hexagonal BaInP [No. 194]
functional: optPBE-vdW
heat of formation: -0.6 eV/atom

trigonal In₅AlP₅Sb [No. 156]
functional: PET-OMat-S (machine-learned potential)
heat of formation: -0.2 eV/atom

tetragonal Fe₄PtPd₂Ni₃ [No. 99]
functional: MACE-MPA-0 (machine-learned potential)
heat of formation: 0.0 eV/atom

cubic PtSbSe [No. 198]
functional: WC
remark: doubtful: it includes the strain energy of another functional's geometry
heat of formation: -0.5 eV/atom

tetragonal Li₄WO₅ [No. 79]
functional: GGA-PBEsol
heat of formation: -2.2 eV/atom

hexagonal K₂AgAuS₂ [No. 187], P-6m2-type order, 50% pairs of dissimilar atoms
functional: r²SCAN
heat of formation: -0.8 eV/atom

hexagonal V₄ZnSnC₂ [No. 187]
functional: PET-OMat-S (machine-learned potential)
heat of formation: -0.4 eV/atom

trigonal Ag₂InGaO₄ [No. 149]
functional: GGA-PBEsol
heat of formation: -1.2 eV/atom

Zr2Ti2B3 [C2/m]
functional: RPA@r²SCAN
heat of formation: -0.3 eV/atom

trigonal CuAlF₆ [No. 147]
functional: optPBE-vdW
remark: doubtful: it includes the strain energy of another functional's geometry
heat of formation: -2.6 eV/atom

cubic HfFeIr₆ [No. 225]
functional: r²SCAN
remark: not the ground state
heat of formation: -0.4 eV/atom

tetragonal Pt₂RhCo₄Ni [No. 123]
functional: rVV10
heat of formation: 0.0 eV/atom

tetragonal CoTi₃Cu₄ [No. 99]
functional: LDA
remark: doubtful: it includes the strain energy of another functional's geometry
heat of formation: -0.1 eV/atom

tetragonal Sc₂CrAg [No. 123]
functional: r²SCAN
remark: doubtful: it includes the strain energy of another functional's geometry
heat of formation: 0.0 eV/atom

rhombohedral NaYSSe [No. 160]
functional: optB88-vdW
heat of formation: -2.0 eV/atom

CdHgZn4S6 [P3m1]
functional: r²SCAN
heat of formation: -0.8 eV/atom

tetragonal SrMoO₄ [No. 140]
functional: vdW-DF
remark: doubtful: it includes the strain energy of another functional's geometry
heat of formation: -2.9 eV/atom
experimental value: SrMoO4 (I41/a): formation enthalpy -2.67 eV/atom (298 K)

orthorhombic Hf₃ZrRu₄ [No. 69]
functional: GGA-PBEsol
heat of formation: -0.7 eV/atom

hexagonal Fe₃TlGe₂ [No. 191]
functional: PET-OMat-S (machine-learned potential)
remark: not the ground state
heat of formation: 0.0 eV/atom

trigonal Ga₇AlN₄P₄ [No. 156]
functional: r²SCAN
heat of formation: -0.4 eV/atom

Ba2HgAs2 [Cmc21]
functional: GGA-PBEsol
heat of formation: -0.9 eV/atom

hexagonal Ni₇CuIn₄ [No. 187]
functional: GGA-PBEsol
heat of formation: 0.0 eV/atom

trigonal Co₆NiTa₂V₂ [No. 156]
functional: MACE-MPA-0 (machine-learned potential)
heat of formation: -0.1 eV/atom

cubic Li₃Ga [No. 225]
functional: LDA
remark: doubtful: it includes the strain energy of another functional's geometry
heat of formation: -0.2 eV/atom